First-principles data

bare Mo(110) versus methylated amorphous SiO2 (a model of SiOCH), with 2.8 Si-CH3 and 1.4 OH per nm², initial uptake of bis(ethylcyclopentadienyl)ruthenium after the inhibitor 3-hexyne (100 Pa; a full layer wherever it stays), precursor at 10 Pa
functional: transition-state theory on r2SCAN+rVV10 (no better than guessing on published processes)
remark: this method missed its lab check on sticking probabilities; first steps on ideal surfaces, not a film's selectivity; one patch of a glass that a learned potential made; the limits are for a further step that takes 1 s or no time; the slab may have a lower form; this approach missed its lab check on selectivity; uptake on Mo(110) is rough; uptake on SiOCH may be too high
lower limit of log10 of the uptake rate on Mo(110) over that on SiOCH (150 °C): 0.8
upper limit of log10 of the uptake rate on Mo(110) over that on SiOCH (150 °C): 4.7